Calculated properties

1. F$_{2}$ adsorbate on a bare β-Si$_{3}$N$_{4}$(0001) slab, coverage 0.67 per nm², reacted: split into 2 × F (on Si), 1 F-F bond opened: r2SCAN+rVV10 (remark: the surface is metastable, as it has a lower form) total Bader charge of the atoms originally in the adsorbate -1.73 e, adsorption-induced vacuum level shift 0.36 eV, absolute net spin population of the adsorbate from Hirshfeld analysis 0.00 μB
2. InMe3 adsorbed on bare WC(0001), ending in W, coverage 1.14 per nm², reacted: split into InCH3 (on W) and 2 × CH3 (on W), 2 In-C bonds opened: r2SCAN+rVV10 total Bader charge of the atoms originally in the adsorbate -1.18 e, change in surface work function due to the adsorbate -1.24 eV